First-principles data

- tetragonal Al2 Ba1 Mg2 N4 (space group P4/m, #83): PBE shear elastic modulus 79 GPa, Young's modulus 194 GPa
- tetragonal I1 Lu1 O4 Y2 (space group P4/mmm, #123): HSE06 theoretical energy band gap 2.87 eV
- LiZnN (space group F-43m): the Wannier-Mott model (on r²SCAN's masses and permittivity) (remark: by the Wannier-Mott model) theoretical excitonic binding energy entering the optical bandgap 0.03 eV
- PaOBrF2 (space group C2/m): r²SCAN+rVV10 total magnetic moment per atom 0.00 μB per atom
- trigonal ordered Cs₀.₅K₀.₅BeVO₄ (space group P3̄m1, #164): r²SCAN+rVV10 mass per unit volume 3.37 g/cm^3, atomisation energy per atom 5.70 eV/atom
- hexagonal Co1 Ni2 Se3 (space group P6₃/mcm, #193), double counting: fixed, kelvin: 600: PBEsol+DMFT at 600 K with a fixed double counting percentage of magnetic-ion-derived states at the poorer edge of the DMFT gap E_g, reported as 0 if E_g is zero or set by a wide band 0.0 %
- hexagonal Lu1 S6 Tl1 Zr2 (space group P6₃/mcm, #193): r²SCAN+rVV10 heat of formation -1.73 eV/atom
- monoclinic (NH₄)₂B₄O₇·H₂O (space group C2, #5): HSE06 theoretical energy band gap 5.30 eV
- orthorhombic Cr1 Mo1 O8 Ti2 (space group Imm2, #44): PBE mass per unit volume 4.82 g/cm^3, atomisation energy per atom 6.29 eV/atom
- tetragonal K4 Mn2 Sb4 Ti1 (space group I4̄2m, #121): r²SCAN+rVV10 ferromagnetic stabilization energy relative to the lowest competing magnetic order -21 meV per magnetic atom
- orthorhombic Bi1 F6 Lu1 (space group Pmc2₁, #26): r²SCAN heat of formation -3.49 eV/atom
- orthorhombic ordered Ba₀.₅Sr₀.₅HfO₃ (space group Imm2, #44), (010) slab, against: Si: DD-RSH-CAM, with the vacuum from r²SCAN ionization energy (IE) calculated with the DD-RSH-CAM hybrid functional 6.39 eV, electron affinity χ calculated with DD-RSH-CAM -0.36 eV
- trigonal Ni3 O6 Pb1 (space group P3̄1m, #162): r²SCAN+U mass per unit volume 6.70 g/cm^3
- Cs2ScAlS4 (space group I-4): r²SCAN+rVV10 total magnetic moment per atom 0.00 μB per atom
- tetragonal Rb2 Sn1 Sr1 Te4 (space group I4̄2m, #121): DD-RSH-CAM with spin-orbit coupling theoretical energy band gap 2.13 eV
- tetragonal Br2 Ca3 Cu2 O4 (space group I4/mmm, #139): PBE mass per unit volume 4.02 g/cm^3, decomposition energy (negative if stable) -1 meV/atom, atomisation energy per atom 4.41 eV/atom, DOS(E_F) 0.14 per eV per atom